First-principles data

DFT-r2SCAN run on Co5Ni12Y2 (R-3m) finished: field gradient Vzz (Y) = 3.21 ×10²¹ V/m², field gradient's asymmetry (Y) = 0.00
r2SCAN+rVV10 run on Cs2GdI6K (Fm-3m) finished: field gradient Vzz (Cs) = 0.00 ×10²¹ V/m², field gradient Vzz (K) = 0.00 ×10²¹ V/m², field gradient Vzz (Gd) = 0.00 ×10²¹ V/m², field gradient Vzz (I) = 8.88 ×10²¹ V/m², field gradient's asymmetry (I) = 0.00, quadrupole coupling size (I) = 148 MHz
r2SCAN+rVV10 run on Sb2I2F11 (C2) finished: field gradient Vzz (Sb) = 18.4 ×10²¹ V/m², field gradient's asymmetry (Sb) = 0.05, quadrupole coupling size (Sb) = 242 MHz, highest NQR line (Sb) = 72.5 MHz, field gradient Vzz (I) = 111 ×10²¹ V/m², field gradient's asymmetry (I) = 0.95
DFT-r2SCAN run on LiCm(CO3)2 (C2/c) finished: field gradient Vzz (Li) = -0.122 ×10²¹ V/m², field gradient's asymmetry (Li) = 0.30, quadrupole coupling size (Li) = 0.118 MHz, highest NQR line (Li) = 0.060 MHz, field gradient Vzz (C) = 3.06 ×10²¹ V/m², field gradient's asymmetry (C) = 0.05
r2SCAN+rVV10 run on Ba3GeTe4 (Pmn2_1) finished: field gradient Vzz (Ge) = 10.6 ×10²¹ V/m², field gradient's asymmetry (Ge) = 0.16, quadrupole coupling size (Ge) = 50.3 MHz, highest NQR line (Ge) = 8.37 MHz
r2SCAN+U+rVV10 run on Cl7MoOSe (P-1) finished: field gradient Vzz (Mo) = 16.2 ×10²¹ V/m², field gradient's asymmetry (Mo) = 0.17, quadrupole coupling size (Mo) = 8.60 MHz, highest NQR line (Mo) = 2.57 MHz, field gradient Vzz (O) = -2.29 ×10²¹ V/m², field gradient's asymmetry (O) = 0.36
DFT-r2SCAN run on Ag2Ca8Cu (Cm) finished: field gradient Vzz (Cu) = -0.91 ×10²¹ V/m², field gradient's asymmetry (Cu) = 0.22, quadrupole coupling size (Cu) = 4.85 MHz, highest NQR line (Cu) = 2.45 MHz, field gradient Vzz (Ag) = -5.97 ×10²¹ V/m², field gradient's asymmetry (Ag) = 0.64
DFT-r2SCAN run on Al4Ca2NiSi2 (I4/mmm) finished: field gradient Vzz (Ca) = 0.92 ×10²¹ V/m², field gradient's asymmetry (Ca) = 0.00, quadrupole coupling size (Ca) = 0.904 MHz, highest NQR line (Ca) = 0.194 MHz, field gradient Vzz (Ni) = -0.01 ×10²¹ V/m², field gradient Vzz (Al) = 2.88 ×10²¹ V/m²
DFT-r2SCAN run on LaRu2Sn2 (I4/mmm) finished: field gradient Vzz (La) = -15.3 ×10²¹ V/m², field gradient's asymmetry (La) = 0.00, quadrupole coupling size (La) = 76.1 MHz, highest NQR line (La) = 16.3 MHz, field gradient Vzz (Ru) = 1.60 ×10²¹ V/m², field gradient's asymmetry (Ru) = 0.00
r2SCAN+U run on α-PbO2-type manganese(II) fluoride finished: field gradient Vzz (Mn) = -1.31 ×10²¹ V/m², field gradient's asymmetry (Mn) = 0.05, quadrupole coupling size (Mn) = 10.4 MHz, highest NQR line (Mn) = 3.13 MHz, field gradient Vzz (F) = -5.44 ×10²¹ V/m², field gradient's asymmetry (F) = 0.54
r2SCAN+rVV10 run on H2NO5Pr (P2_1) finished: field gradient Vzz (N) = 0.68 ×10²¹ V/m², field gradient's asymmetry (N) = 0.99, quadrupole coupling size (N) = 0.337 MHz, highest NQR line (N) = 0.337 MHz
r2SCAN+U run on CrLi4O6Rh (P1) finished: field gradient Vzz (Cr) = -6.63 ×10²¹ V/m², field gradient's asymmetry (Cr) = 0.09, quadrupole coupling size (Cr) = 24.1 MHz, highest NQR line (Cr) = 12.0 MHz, field gradient Vzz (Rh) = -15.6 ×10²¹ V/m², field gradient's asymmetry (Rh) = 0.10
r2SCAN+rVV10 run on CoPt2Te6 (P-31m) finished: field gradient Vzz (Co) = 2.30 ×10²¹ V/m², field gradient's asymmetry (Co) = 0.00, quadrupole coupling size (Co) = 23.4 MHz, highest NQR line (Co) = 5.01 MHz, field gradient Vzz (Te) = -17.5 ×10²¹ V/m², field gradient's asymmetry (Te) = 0.06
r2SCAN+U+rVV10 run on Br4Cs2Ti (I4/mmm) finished: field gradient Vzz (Cs) = -0.83 ×10²¹ V/m², field gradient's asymmetry (Cs) = 0.32, quadrupole coupling size (Cs) = 0.069 MHz, highest NQR line (Cs) = 0.015 MHz, field gradient Vzz (Ti) = 3.83 ×10²¹ V/m², field gradient's asymmetry (Ti) = 0.69
r2SCAN+rVV10 run on Ac2Cs3Se6Y (C2/m) finished: field gradient Vzz (Y) = 0.98 ×10²¹ V/m², field gradient's asymmetry (Y) = 0.26, field gradient Vzz (Ac) = 13.0 ×10²¹ V/m², field gradient's asymmetry (Ac) = 0.04
DFT-r2SCAN run on Nb5Ti (Cmmm) finished: field gradient Vzz (Ti) = 0.72 ×10²¹ V/m², field gradient's asymmetry (Ti) = 0.76, quadrupole coupling size (Ti) = 4.31 MHz, highest NQR line (Ti) = 0.866 MHz